Computed values

La2Os (space group Pnma, no. 62), spin-restricted by r2SCAN -> volume 30.7 Å³/atom
LiIn2AsSe2(001) surface (space group I-4m2, no. 119) by r2SCAN+rVV10 -> ionization energy 4.79 eV
ZnBeTe2 (space group I-42d, no. 122) by r2SCAN -> volume 25.5 Å³/atom
SrY4Si3O13(010) surface (space group P21/m, no. 11) by r2SCAN -> surface energy 1.17 J/m2
C15 HfCo2 (space group Fd-3m), (210) surface by r2SCAN -> surface energy 2.63 J/m2
SrTaOF5 (space group Pmmn, no. 59) by r2SCAN -> volume 13.3 Å³/atom
HfMoB2C (space group P-6m2, no. 187) by r2SCAN -> shear modulus 184 GPa, Young's modulus 454 GPa
LaGeO2N (space group C2/c) by r2SCAN+rVV10 -> net moment 0.00 μB/atom